Calculated properties

We ran RPBE on a single Co adatom on the Ta(110) surface whose outermost layer is one-quarter Cu (remark: the same calculation in r2SCAN+rVV10 missed its lab check on metal adatoms; the adatom is metastable, as it's lower once it enters or rearranges the surface; functionals disagree on its spin; the added element's arrangement is assumed) and found that its atomic adsorption energy with respect to the isolated atom (negative means binding) is -4.088 eV.